Computed values

Crystal; Symmetry; Theory; Result
Ba6PdPtAg2; P21/c; DFT-r2SCAN; "n(Ag 4d) per atom summed over filled states 9.9; silver 4d band centre (filled states only, Fermi level at zero) -4.78 eV"
C10H12ClF6N4OPPtS; P-1, #2; r²SCAN+rVV10; "n(Pt 5d) per atom summed over filled states 8.6; mean energy of the filled platinum 5d states measured from the valence band edge -1.70 eV; n(C 2p) per atom summed over filled states 2.7; mean energy of the filled carbon 2p states measured from the valence band edge -5.04 eV; n(P 3p) per atom summed over filled states 0.8; mean energy of the filled phosphorus 3p states measured from the valence band edge -7.49 eV"